Compound; Space group; System; Method; Remark; Defect formation energy [eV]
Al₂GaScSe₆; R3, No. 146; Xeᵢ⁰ center, relative to the pure elements, supercell of 40 atoms; LDA; doubtful: it includes the strain energy of another functional's geometry; 3.90
Al2Rh; P4/mmm; neutral Rh vacancy, 24-atom cell, Al-rich; PBEsol; -; 0.92
AlIn₄PAs₄; Cm, No. 8; v_In⁰ center (site 3 of 4), relative to the pure elements, supercell of 30 atoms; WC; doubtful: it includes the strain energy of another functional's geometry; 4.07
rock-salt NaF; Fm-3m; neutral Na vacancy, 32-atom cell, F-rich; PBEsol; -; 0.76